Computed values

Ba3Ta3.75Nb1.25O15 in #127, configurationally random alloy by DFT-r2SCAN -> mean nearest neighbour distances (Ta–O) 1.99 Å, mean nearest neighbour distances (Nb–O) 2.00 Å
orthorhombic Y2Cu2O5 in #62, neutral oxygen vacancy defect (Vac_O), Wyckoff 4c, x = 0.25, y = 0.25, z = 0.12, oxygen-rich by DFT-r2SCAN -> unrelaxed formation energy 2.21 eV, change of net moment 2 μB
tetragonal BaMgO2 in #129, lithium on the magnesium site (Li_Mg) by r2SCAN with HSE06 band edges (remark: further charges may be stable) -> transition level above valence band (0/-1) 1.20 eV, transition level below conduction band (0/-1) 2.98 eV
monoclinic Sn5Se7 in #12, (100) surface, Sn termination above Se and Se by r2SCAN+rVV10 -> work function 4.84 eV
orthorhombic CaIn2S4 (calcium indium sulfide) in #66, calcium vacancy defect (Vac_Ca) by DFT-HSE06 -> transition level above valence band (+4/+2) 0.56 eV, transition level below conduction band (+4/+2) 2.55 eV, transition level above valence band (+2/0) 0.58 eV, transition level below conduction band (+2/0) 2.53 eV, transition level above valence band (0/-2) 1.14 eV, transition level below conduction band (0/-2) 1.97 eV
Cd4TeSe3 in R3m, Li on Cd's site, site 3a at 0 0 0.75 by DFT-HSE06 -> transition level above valence band (0/-1) 0.09 eV, transition level below conduction band (0/-1) 0.83 eV
monoclinic Ag2MnCr2Se6 in #12, (001) surface, half a layer of Ag termination above 3 Se by DFT-r2SCAN -> calculated gap at face 0.00 eV
cubic Ba2CoUO6 in #225, (110) surface, half a layer of O termination above Ba2CoUO2 by r2SCAN+U -> filled surface states above valence top 0.37 eV, tensile surface stress averaged over directions 0.1 N/m
LaZnSbO in P4/nmm, (101) surface, ending in Sb over ZnO by DFT-r2SCAN -> filled surface states above valence top 0.25 eV, tensile surface stress averaged over directions 0.6 N/m
CuAu-ordered GaAlAs2, oxygen on the arsenic site (O_As), at the chemical potential limit most favorable to the defect by r2SCAN with HSE06 band edges -> formation energy with Fermi level at valence band top (charge +1) 1.87 eV, formation energy with Fermi level at valence band top (charge -1) 4.01 eV, formation energy with Fermi level at valence band top (charge -2) 5.92 eV, formation energy with Fermi level at valence band top (charge -3) 8.55 eV
SrCaCuAl in R3m by r2SCAN+rVV10 -> volume 31.1 Å³ per atom
trigonal CaMn8S16 in #164 by r2SCAN+rVV10 -> volume 19.3 Å³ per atom